DFT results

Within r²SCAN+rVV10, a neutral Te monovacancy in BiScTe3 (space group R3m) is found to have a change in total supercell magnetisation on introducing a vacancy of 0.00 Bohr magnetons.
A neutral Se monovacancy in Bi3SbSe6 (space group R3m) was studied in r²SCAN+rVV10, where its change in total supercell magnetisation on introducing a vacancy equals 0.00 Bohr magnetons.
A neutral Si vacancy in GeSi3 (space group P-4m2) was studied in r²SCAN, where its change in total supercell magnetisation on introducing a vacancy equals 1.88 Bohr magnetons.
Within r²SCAN, a neutral Pd monovacancy in Fe2P-type palladium silicide is found to have a change in total supercell magnetisation on introducing a vacancy of 0.00 Bohr magnetons.
A neutral C monovacancy in Ta2VC3 (space group C2/m) was studied in r²SCAN, where its change in total supercell magnetisation on introducing a vacancy equals 0.46 Bohr magnetons.
Within HSE06, a neutral O monovacancy in Tl2SnO3 (space group Pnma) is found to have a change in total supercell magnetisation on introducing a vacancy of 0.00 Bohr magnetons.
A neutral In monovacancy in In5As3S3 (space group Cm) was studied in r²SCAN+rVV10, where its change in total supercell magnetisation on introducing a vacancy equals 1 Bohr magnetons.
A neutral Zn vacancy in ZnBeTe2 (space group I-42d) was studied in r²SCAN, where its change in total supercell magnetisation on introducing a vacancy equals 0.00 Bohr magnetons.
Within r²SCAN, a neutral N monovacancy in Mg2BiN (space group R-3m) is found to have a change in total supercell magnetisation on introducing a vacancy of 0.00 Bohr magnetons.
A neutral Sn monovacancy in CaSn2O4 (space group Imma) was studied in r²SCAN, where its change in total supercell magnetisation on introducing a vacancy equals 0.00 Bohr magnetons.
Within r²SCAN, a neutral O monovacancy in LiPb2NiO6 (space group P1) is found to have a change in total supercell magnetisation on introducing a vacancy of 0.03 Bohr magnetons.
A neutral S monovacancy in Cu2ZnSiTe2S2 (space group C2) was studied in r²SCAN, where its change in total supercell magnetisation on introducing a vacancy equals 0.00 Bohr magnetons.